Computed values

compound; space group; system; theory; Curie temperature T_C from force-theorem exchange parameters [K]; measured
YFe2Rh3Sb3; Imm2; transition: Curie; PBE force theorem, Monte Carlo; 598; -
Fe3P; I-4, No. 82; transition: Curie; PBE force theorem, Monte Carlo; 879; Curie temperature = 440 °C
YCo4Ni; P6/mmm, No. 191; transition: Curie; PBE force theorem, Monte Carlo; 913; -
HfMnP; Pnma, No. 62; transition: Curie; PBE force theorem, Monte Carlo; 642; -
LiNi7; Fm-3m, No. 225; transition: Curie; PBE force theorem, Monte Carlo; 313; -
Mn3RhIr4; Cmmm; transition: Curie; PBE force theorem, Monte Carlo; 797; -
LiCo5; C2/m, No. 12; transition: Curie; PBE force theorem, Monte Carlo; 1387; -
YCo5; Cmmm; transition: Curie; PBE force theorem, Monte Carlo; 1026; YCo5 (P6/mmm): Curie temperature = 987 K
NaCr5Se8; C2/m, No. 12; transition: Curie; PBE force theorem, Monte Carlo; 237; -
MnCoSi; P-62m, No. 189; transition: Curie; PBE force theorem, Monte Carlo; 620; -
double perovskite Sr2CrRuO6; Fm-3m, No. 225; transition: Curie; PBE force theorem, Monte Carlo; 642; -